formula & symmetry & case & method & remark & result \\
\hline
Eu2PdCuP2 & P-6m2 & - & hybrid DFT (HSE06) & - & density of states within about 0.2 eV of the Fermi energy 0.244 states/eV per atom; near-E$_F$ spin polarization 43.65 %; maximum local spin moment 6.929 Bohr magnetons \\
ordered LaYP$_{0.5}$Sb$_{0.5}$Bi & P2/m & -2.4% (100) biaxial strain & PET-MAD-S 1.6 (machine-learned potential) & - & lowest optical phonon frequency at Γ (imaginary shown as negative) 51.47 cm⁻¹ \\
Cu2In3 & P-3m1 & - & r2SCAN+SOC & - & atomic volume 19 Å3/atom \\
ordered Mg$_{0.25}$Hg$_{0.75}$S$_{0.25}$Se$_{0.5}$Te$_{0.25}$ & Cm & -2.4% (100) biaxial strain & DFT (r2SCAN) & - & computed band-gap energy 0.4 eV \\
Al$_2$B$_4$N$_5$As & R3 & - & DFT (r2SCAN) & - & K$_0$ 209 GPa \\
ordered Sc$_{0.25}$Al$_{0.75}$N & R3m & +1.5% (0001) biaxial strain & DFT (PBEsol) & without LO-TO splitting & top zone-centre optical mode 791 cm⁻¹ \\
Ca$_2$NiRh & Immm & - & PET-OMat-S (machine-learned potential) & - & maximum zone-centre phonon frequency ω$_{max}$ of the modelled cell 231.6 cm⁻¹ \\
MgZnAl & P$\bar{6}$2m & - & DFT (LDA) & - & formation energy -0.1 eV/atom \\
ordered In$_{0.4}$Ga$_{0.4}$Al$_{0.2}$P & Imm2 & - & DFT (r2SCAN) & - & hole effective mass (harmonic mean over directions) 0.405 mₑ \\
Sn$_4$S$_5$ & I4/m & - & DFT (PBEsol) & - & formation energy -0.4 eV/atom \\
ordered Mg$_{0.4}$Zn$_{0.6}$S$_{0.8}$Te$_{0.2}$ & R3m & -0.75% (0001) biaxial strain & DFT (LDA) & doubtful: the gap is so narrow that the bands may be crossed or inverted & computed band-gap energy 0.1 eV \\
CaMgGa$_2$ & Fm$\bar{3}$m & - & DFT (PBEsol) & - & formation energy -0.3 eV/atom \\
MnPd$_2$PtO$_6$ & Cmmm & +1.5% (001) biaxial strain & DFT (PBEsol) & - & atomic volume 11 Å3/atom \\
Hf$_4$PbSiAs$_6$ & I$\bar{4}$2m & - & DFT (LDA) & - & atomic volume 19 Å3/atom \\
W$_2$NbMo$_5$ & C2/m & - & DFT (r2SCAN) & - & D$_{calc}$ 12.23 g/cm^3; mean nearest-neighbour (NN) spacing 2.745 angstrom; a 6.344 angstrom; lattice constant b 8.961 angstrom; length of lattice vector c 5.492 angstrom; conventional unit cell angle β 125.1 deg \\
MgNbOsGa & F$\bar{4}$3m & - & CAM-B3LYP & - & atomic volume 15 Å3/atom \\
Na2AgAuTe2 & P-6m2 & - & N12 & - & formation energy -0.4 eV/atom \\
Ba$_2$Sn & I4/mmm & - & hybrid DFT (HSE06) & doubtful: it relaxed to a cell whose proportions differ from the given one's by over 8% & formation energy -0.5 eV/atom \\
BaCu$_4$As$_2$ & Cmmm & +2.4% (100) biaxial strain & DFT (PBEsol) & without LO-TO splitting & top zone-centre optical mode 265 cm⁻¹ \\
Mg$_2$HgO$_3$ & P4$_2$/mmc & - & hybrid DFT (HSE06) & - & CBM effective mass 0.35 mₑ \\
Au$_6$LiAg & Cmmm & [010] axis strained uniaxially by +0.75% & DFT (r2SCAN) & - & density of states within about 0.2 eV of the Fermi energy 0.272 states/eV per atom; ΔE vs. the undeformed cell 0.192 meV atom⁻¹; uniaxial stress (+ tensile, − compressive) 0.366 GPa \\
NaSbSe$_2$ & R$\bar{3}$m & - & hybrid DFT (HSE06) & - & lowest optical phonon frequency at Γ (imaginary shown as negative) 32.14 cm⁻¹ \\
Cs3SO4Br & P-43m & - & DFT (r2SCAN) & - & formation energy -1.9 eV/atom \\
AlBP2 & R3m & - & DFT (r2SCAN) & - & atomic volume 16 Å3/atom \\